crystal; space group; functional; remark; result; measured
Fe4B6O13; P6_3mc, no. 186; r²SCAN+U; the magnetic order is undecided; "largest site-resolved magnetic moment 3.41 μB; magnetisation μ0M 0.47 T; energy of the lowest non-ferromagnetic order relative to the ferromagnetic state -2 meV per magnetic atom"; -
fluorite-type YbF2; -; r2SCAN meta-GGA; -; "density ρ 8.22 g/cc; energy above the convex hull of competing phases -358 meV per atom; cohesive energy 5.29 eV/atom"; density = 7.985 g/cm³ (293 K)